Calculations on an ordered monolayer of the silanetriol C11H24O3Si (O-H* + R-Si(OH)3 → O-Si(OH)2R* + H2O, R = undec-10-enyl) on hydroxylated α-Al2O3(0001), with 15.3 bridging OH per nm² (3.41 molecules per nm², 2 per cell) with rev-vdW-DF2 (remark: this kind of calculation missed its lab check; such changes were mostly too negative; the silanes aren't cross-linked) yield a change in work function after coating, taken as the vacuum-level step with band bending neglected of 1.85 eV.

Calculations on an ordered monolayer of the alcohol C18H38O (R-OH → RO* + ½ H2, R = octadecyl) on unmodified platinum (111) (1-molecule cell, 5 molecules/nm²) with BEEF-vdW on rev-vdW-DF2 geometries (remark: this kind of calculation missed its lab check; such changes were mostly too negative) yield a ΔΦ of -1.12 eV.

Calculations on an ordered monolayer of the phosphonic acid C6H7O3P (R-PO(OH)2 → RPO3H* + H*, R = phenyl, H* on a surface anion) on clean AlN(101̄0) surface (2-molecule cell, 4.32 molecules/nm²) with rev-vdW-DF2 (remark: this kind of calculation missed its lab check; such changes were mostly too negative; protons moved, so the layer isn't quite the equation's product; the molecules pull a cation off the surface, and may etch it) yield a change in work function after coating, taken as the vacuum-level step with band bending neglected of -0.32 eV.

Calculations on an ordered monolayer of the phosphonic acid C4H11O3P (R-PO(OH)2 → RPO3H* + ½ H2, R = butyl) on unmodified palladium (111) (1-molecule cell, 3.81 molecules/nm²) with r2SCAN+rVV10 on rev-vdW-DF2 geometries (remark: this kind of calculation missed its lab check; r2SCAN+rVV10's magnetism here may be an artefact; such changes were mostly too negative) yield a ΔΦ of -1.10 eV.

Calculations on an ordered monolayer of the carboxylic acid C13H23F3O2 (R-COOH → RCOO* + H*, R = 12,12,12-trifluorododecyl, H* on a surface anion) on wurtzite ZnO, clean (101̄0) surface (2-molecule cell, 2.39 molecules/nm²) with r2SCAN+rVV10 on rev-vdW-DF2 geometries (remark: this kind of calculation missed its lab check; such changes were mostly too negative) yield a change in work function after coating, taken as the vacuum-level step with band bending neglected of -0.63 eV.

With r2SCAN+rVV10 on rev-vdW-DF2 geometries, we obtain for an ordered monolayer of the thiol C10H5F17S (R-SH → RS* + ½ H2, R = 1H,1H,2H,2H-perfluorodecyl) on unmodified rhenium (0001) (1-molecule cell, 3.81 molecules/nm²) (remark: this kind of calculation missed its lab check; such changes were mostly too negative) a ΔΦ of -0.48 eV.

With BEEF-vdW on rev-vdW-DF2 geometries, we obtain for an ordered monolayer of the carboxylic acid C19H38O2 (R-COOH → RCOO* + ½ H2, R = octadecyl) on clean TiN(100) surface (1-molecule cell, 3.74 molecules/nm²) (remark: this kind of calculation missed its lab check; such changes were mostly too negative) a ΔΦ of 0.27 eV.

Calculations on an ordered monolayer of the amine C6H7N (R-NH2 → RNH2*, R = phenyl) on unmodified gold (111) (2-molecule cell, 3.92 molecules/nm²) with BEEF-vdW on rev-vdW-DF2 geometries (remark: this kind of calculation missed its lab check; such changes were mostly too negative; without the herringbone reconstruction; not every molecule is bonded to the surface) yield a ΔΦ of -1.24 eV.

With rev-vdW-DF2, we obtain for an ordered monolayer of the carboxylic acid C12H25NO2 (R-COOH → RCOO* + H*, R = 11-aminoundecyl, H* on a surface anion) on clean rutile TiO₂ (110) surface (2-molecule cell, 3.49 molecules/nm²) (remark: this kind of calculation missed its lab check; sensitive to the slab's thickness; such changes were mostly too negative; protons moved, so the layer isn't quite the equation's product) a change in work function after coating, taken as the vacuum-level step with band bending neglected of -2.48 eV.

Calculations on an ordered monolayer of the phosphonic acid C12H27O3P (R-PO(OH)2 → RPO3* + H2, R = dodecyl) on unmodified aluminum (111) (2-molecule cell, 4.15 molecules/nm²) with BEEF-vdW on rev-vdW-DF2 geometries (remark: this kind of calculation missed its lab check; such changes were mostly too negative; a thicker slab binds a little more weakly) yield a ΔΦ of -1.00 eV.

Calculations on an ordered monolayer of the phosphonic acid C12H27O3P (R-PO(OH)2 → RPO3H* + ½ H2, R = dodecyl) on unmodified titanium (0001) (1-molecule cell, 3.37 molecules/nm²) with rev-vdW-DF2 (remark: this kind of calculation missed its lab check; r2SCAN+rVV10's magnetism here may be an artefact; such changes were mostly too negative; without spin, though the layer may be magnetic) yield a ΔΦ of -1.87 eV.

Calculations on an ordered monolayer of the thiol C10H5F17S (R-SH → RS* + ½ H2, R = 1H,1H,2H,2H-perfluorodecyl) on unmodified iridium (111) (2-molecule cell, 3.14 molecules/nm²) with rev-vdW-DF2 (remark: this kind of calculation missed its lab check; such changes were mostly too negative) yield a ΔΦ of -0.48 eV.

With r2SCAN+rVV10 on rev-vdW-DF2 geometries, we obtain for an ordered monolayer of the phosphonic acid C11H23O3P (R-PO(OH)2 → RPO3H* + ½ H2, R = undec-10-enyl) on clean RuAl(110) surface (2-molecule cell, 3.19 molecules/nm²) (remark: this kind of calculation missed its lab check; r2SCAN+rVV10's magnetism here may be an artefact; such changes were mostly too negative) a ΔΦ of -1.25 eV.

Calculations on an ordered monolayer of the sulfonic acid C4H10O3S (R-SO3H → RSO3* + H*, R = butyl, H* on a surface anion) on bare β-Ga2O3(010) (4.37 molecules per nm², 3 per cell) with r2SCAN+rVV10 on rev-vdW-DF2 geometries (remark: this kind of calculation missed its lab check; such changes were mostly too negative) yield a change in work function after coating, taken as the vacuum-level step with band bending neglected of -1.11 eV.

Calculations on an ordered monolayer of the carboxylic acid C7H6O2 (R-COOH → RCOO* + H*, R = phenyl, H* on a surface anion) on clean MgO(100) surface (2-molecule cell, 3.25 molecules/nm²) with r2SCAN+rVV10 on rev-vdW-DF2 geometries (remark: this kind of calculation missed its lab check; such changes were mostly too negative) yield a change in work function after coating, taken as the vacuum-level step with band bending neglected of 0.52 eV.

Calculations on an ordered monolayer of the amine C12H27N (R-NH2 → RNH2*, R = dodecyl) on clean rutile GeO₂ (110) surface (1-molecule cell, 2.8 molecules/nm²) with optB88-vdW on rev-vdW-DF2 geometries (remark: this kind of calculation missed its lab check; sensitive to the slab's thickness; such changes were mostly too negative) yield a change in work function after coating, taken as the vacuum-level step with band bending neglected of -2.76 eV.

With r2SCAN+rVV10 on rev-vdW-DF2 geometries, we obtain for an ordered monolayer of the phosphonic acid C18H39O3P (R-PO(OH)2 → RPO3H* + ½ H2, R = octadecyl) on clean Ta-terminated θ-TaN(0001) (1-molecule cell, 4.48 molecules/nm²) (remark: this kind of calculation missed its lab check; such changes were mostly too negative) a ΔΦ of -3.59 eV.

Calculations on an ordered monolayer of C6H6O (R-OH → RO* + H*, R = phenyl, H* on a surface anion) on bare tetragonal SrTiO3(001), SrO-ended (3-molecule cell, 4.95 molecules/nm²) with optB88-vdW on rev-vdW-DF2 geometries (remark: this kind of calculation missed its lab check; such changes were mostly too negative) yield a change in work function after coating, taken as the vacuum-level step with band bending neglected of 2.79 eV.

With BEEF-vdW on rev-vdW-DF2 geometries, we obtain for an ordered monolayer of the carboxylic acid C13H26O2 (R-COOH → RCOO* + H*, R = dodecyl, H* on a surface anion) on bare rutile SnO2(110) (2.33 molecules per nm², 1 per cell) (remark: this kind of calculation missed its lab check; sensitive to the slab's thickness; such changes were mostly too negative) a change in work function after coating, taken as the vacuum-level step with band bending neglected of -1.90 eV.

Calculations on an ordered monolayer of the sulfonic acid C12H26O3S (R-SO3H → RSO3* + ½ H2, R = dodecyl) on unmodified silver (111) (1-molecule cell, 4.63 molecules/nm²) with BEEF-vdW on rev-vdW-DF2 geometries (remark: this kind of calculation missed its lab check; such changes were mostly too negative) yield a ΔΦ of -0.87 eV.

With BEEF-vdW on rev-vdW-DF2 geometries, we obtain for an ordered monolayer of the carboxylic acid C19H38O2 (R-COOH → RCOO* + H*, R = octadecyl, H* on a surface anion) on clean GaN(101̄0) surface (2-molecule cell, 4.06 molecules/nm²) (remark: this kind of calculation missed its lab check; such changes were mostly too negative) a change in work function after coating, taken as the vacuum-level step with band bending neglected of -0.88 eV.

Calculations on an ordered monolayer of the thiol C18H38S (R-SH → RS* + ½ H2, R = octadecyl) on bare ZrN(100) (3.18 molecules per nm², 1 per cell) with BEEF-vdW on rev-vdW-DF2 geometries (remark: this kind of calculation missed its lab check; such changes were mostly too negative) yield a ΔΦ of 0.89 eV.

With BEEF-vdW on rev-vdW-DF2 geometries, we obtain for an ordered monolayer of the phosphonic acid C7H9O3P (R-PO(OH)2 → RPO3H* + ½ H2, R = benzyl) on bare Mo(110) (3.58 molecules per nm², 1 per cell) (remark: this kind of calculation missed its lab check; such changes were mostly too negative) a ΔΦ of -2.04 eV.

Calculations on an ordered monolayer of the amine C4H11N (R-NH2 → RNH2*, R = butyl) on clean hexagonal La₂O₃(0001) (2-molecule cell, 2.99 molecules/nm²) with r2SCAN+rVV10 on rev-vdW-DF2 geometries (remark: this kind of calculation missed its lab check; such changes were mostly too negative) yield a change in work function after coating, taken as the vacuum-level step with band bending neglected of -1.15 eV.

With rev-vdW-DF2, we obtain for an ordered monolayer of the phosphonic acid C18H39O3P (R-PO(OH)2 → RPO3H* + ½ H2, R = octadecyl) on unmodified ruthenium (0001) (2-molecule cell, 4.54 molecules/nm²) (remark: this kind of calculation missed its lab check; such changes were mostly too negative) a ΔΦ of -2.70 eV.

With BEEF-vdW on rev-vdW-DF2 geometries, we obtain for an ordered monolayer of the aminosilane C15H36N2Si (O-H* + R-SiMe2(NMe2) → O-SiMe2R* + HNMe2, R = 11-aminoundecyl) on β-Si₃N₄(0001) surface with 6.0 OH/nm² and 6.0 NH/nm² (1-molecule cell, 2 molecules/nm²) (remark: this kind of calculation missed its lab check; such changes were mostly too negative) a change in work function after coating, taken as the vacuum-level step with band bending neglected of -0.61 eV.

With rev-vdW-DF2, we obtain for an ordered monolayer of the thiol C10H5F17S (R-SH → RS* + ½ H2, R = 1H,1H,2H,2H-perfluorodecyl) on bare TiC(100) (3.57 molecules per nm², 2 per cell) (remark: this kind of calculation missed its lab check; such changes were mostly too negative) a ΔΦ of -0.13 eV.

Calculations on an ordered monolayer of the carboxylic acid C11H5F17O2 (R-COOH → RCOO* + ½ H2, R = 1H,1H,2H,2H-perfluorodecyl) on bare Ni(111) (3.21 molecules per nm², 1 per cell) with optB88-vdW on rev-vdW-DF2 geometries (remark: this kind of calculation missed its lab check; such changes were mostly too negative; noisy by about 0.05 eV) yield a ΔΦ of 0.60 eV.

With optB88-vdW on rev-vdW-DF2 geometries, we obtain for an ordered monolayer of the alkyne C10H18 (R-C≡CH → RCC* + ½ H2, R = octyl) on unmodified tantalum (110) (1-molecule cell, 4.35 molecules/nm²) (remark: this kind of calculation missed its lab check; such changes were mostly too negative; noisy by about 0.05 eV) a ΔΦ of -0.94 eV.

With r2SCAN+rVV10 on rev-vdW-DF2 geometries, we obtain for an ordered monolayer of the alcohol C8H18O (R-OH → RO* + ½ H2, R = octyl) on bare Rh(111) (4.6 molecules per nm², 2 per cell) (remark: this kind of calculation missed its lab check; such changes were mostly too negative) a ΔΦ of -1.48 eV.

With r2SCAN+rVV10 on rev-vdW-DF2 geometries, we obtain for an ordered monolayer of the alkyne C8H6 (R-C≡CH → RCC* + ½ H2, R = phenyl) on unmodified cobalt (0001) (2-molecule cell, 3.81 molecules/nm²) (remark: this kind of calculation missed its lab check; such changes were mostly too negative) a ΔΦ of -1.21 eV.

With BEEF-vdW on rev-vdW-DF2 geometries, we obtain for an ordered monolayer of the carboxylic acid C7H5F9O2 (R-COOH → RCOO* + ½ H2, R = 1H,1H,2H,2H-perfluorohexyl) on clean NiAl(110) surface (2-molecule cell, 3.46 molecules/nm²) (remark: this kind of calculation missed its lab check; such changes were mostly too negative) a ΔΦ of -0.08 eV.